DFT results

hexagonal barium zirconium selenide, neutral barium vacancy, Ba-rich conditions / r2SCAN+rVV10 (remark: Another defect let the crystal relax to a form that is 21 meV per atom lower, so the crystal is unstable at 0 K, and these numbers are for the undistorted form) / formation energy before relaxation: 6.79 eV / Δμ_tot: 0.0 Bohr magnetons